Simulation summary

Compound & System & Functional & Remark & Isotropic ¹⁷O hyperfine coupling [MHz] & Principal ¹⁷O hyperfine value (smallest in size) [MHz] & Principal ¹⁷O hyperfine value (middle in size) [MHz] & Principal ¹⁷O hyperfine value (largest in size) [MHz] \\
\hline
amorphous InGaZnO4 generated with a cooling rate of 3 K/ps & O atom (neighbours Zn at 1.91 Å (which has 3 O), Zn at 2.06 Å (4 O), In at 2.11 Å (6 O), In at 2.17 Å (6 O); 3.09 Å from the defect) at an O vacancy with one H 2.8 Å away (charge 0; as H on metal; the missing O was bonded to 1 Ga and 3 Zn; the metals nearest to the vacant site are Zn at 1.9 Å, In at 2.2 Å, Zn at 2.6 Å, Zn at 2.7 Å and Zn at 3.1 Å) & LAK on r2SCAN geometries & not checked against measurements; a learned potential made the glass; it may ionize in a larger cell; this form is never the stable one in HSE06 & -50.4 & -43.1 & -43.2 & -64.8 \\